compound  method  remark  distance to the nearest Mo atom (at the easiest hop's saddle) [Å]  height above the clean surface's outermost atom (at the easiest hop's saddle) [Å]  Bader charge (at the easiest hop's saddle) [e]  magnitude of its Hirshfeld spin moment (at the easiest hop's saddle) [μB]
single Cu adatom on the Mo(110) surface whose outermost layer is one-quarter Si  r2SCAN+rVV10  the added element's arrangement is assumed  2.48  1.99  -0.19  0.00